Computed values

According to MACE-MPA-0 (machine-learned potential), MnRhNi6 (Fmmm) has an average volume per atom of 12 Å^3/atom.

At the HSE06 hybrid DFT level, SrLi2Se2 (I41/amd) shows a density of 3.359 g/cm3, a ⟨d_NN⟩ of 2.552 Å, a lattice parameter a of 6.245 Å, a lattice parameter c of 13.15 Å and an average nearest-neighbor distance at the 2-coordinate Se site of 2.419 Å.

At the rev-vdW-DF2 level, Pb4SiC5 (R3m) shows an enthalpy of formation of 1.6 eV per atom.

According to PET-MAD-S 1.6 (machine-learned potential), Rb2Ag2SnSe4 (C222) has a lowest optical phonon frequency at Γ (imaginary shown as negative) of 16.14 cm^-1.